Computed values

crystal, symmetry, case, theory, remark, "b(⁹¹Zr) (axial hf coupling, A∥ = a + 2b) [MHz]"
baddeleyite (ZrO2), -, "N atom occupying an O lattice site paired with a Mg atom occupying a Zr lattice site, charge +2, spin 1/2, on the O site with 3 Zr at a mean 2.09 Å, about C1 symmetry, nucleus: Zr with 7 O at 2.05 to 2.29 Å, 3.09 Å from the atom with the most spin", r²SCAN on HSE06 geometries, the isotropic part lacks core polarization; in a test radical the isotropic part was over 25% off the all-electron value, -3.14
HfZrO4, #7, "vacancy on the O sublattice paired with a Ga atom occupying a Hf lattice site, polar orthorhombic phase, Hf and Zr in alternate (001) planes, charge -2, spin 1/2, on the O site with 2 Hf and 1 Zr at a mean 2.11 Å, about C1 symmetry, nucleus: Zr with 7 O at 2.05 to 2.30 Å, with the most spin", PBEsol on HSE06 geometries, "hardly checked against measurements for such a metal; the orbital term is left out, and may be large; the isotropic part lacks core polarization", -11.8
monoclinic HfO2, #14, "vacancy on the O sublattice paired with a Zr atom occupying a Hf lattice site, charge +1, spin 1/2, on the O site with 3 Hf at a mean 2.08 Å, about C1 symmetry, nucleus: Zr with 6 O at 2.03 to 2.24 Å, part of the defect and with the most spin", r²SCAN on HSE06 geometries, the isotropic part lacks core polarization; in a test radical the isotropic part was over 25% off the all-electron value, -14.1
alpha-quartz SiO2, -, "K interstitial paired with a Zr atom occupying a Si lattice site, charge 0, spin 1/2, about C1 symmetry, nucleus: Zr with 4 O at 1.98 to 2.03 Å, part of the defect and with the most spin", DD-PBE0 on HSE06 geometries, "hardly checked against measurements for such a metal; this charge is never the stable one; the orbital term is left out, and may be large; the isotropic part lacks core polarization", -4.18
zircon (ZrSiO4), -, "vacancy on the Si sublattice paired with a vacancy on the O sublattice, charge -1, spin 1/2, about C1 symmetry, nucleus: Zr with 8 O at 1.92 to 2.38 Å, 4.51 Å from the atom with the most spin", PBEsol on HSE06 geometries, this charge is never the stable one; the isotropic part lacks core polarization, -2.00
wurtzite AlN, P63mc, "C on N's site next to Zr on Al's site, charge -1, spin 1/2, about Cs symmetry, nucleus: Zr with 4 N at 2.09 to 2.78 Å and 1 C at 2.14 Å, part of the defect and with the most spin", hybrid DFT (HSE06), "hardly checked against measurements for such a metal; the orbital term is left out, and may be large; the isotropic part lacks core polarization", -13.1
cubic Y2O3, -, "Zr atom occupying an Y lattice site paired with an Al atom occupying an Y lattice site, charge 0, spin 1/2, on the Y site with 6 O at a mean 2.28 Å and the Y site with 6 O at a mean 2.28 Å, about C1 symmetry, nucleus: Zr with 6 O at 2.01 to 2.23 Å, part of the defect, 6.01 Å from the atom with the most spin", DD-PBE0 on HSE06 geometries, hardly checked against measurements for such a metal; the isotropic part lacks core polarization, -0.03
alpha-Al2O3, -, "Zr atom occupying an Al lattice site paired with a Zr atom occupying an Al lattice site, charge -1, spin 1/2, about Ci symmetry, nucleus: Zr with 6 O at 2.07 to 2.23 Å, part of the defect and with the most spin, mean of 2 alike", r²SCAN on HSE06 geometries, "hardly checked against measurements for such a metal; the orbital term is left out, and may be large; the isotropic part lacks core polarization; in a test radical the isotropic part was over 25% off the all-electron value", 9.84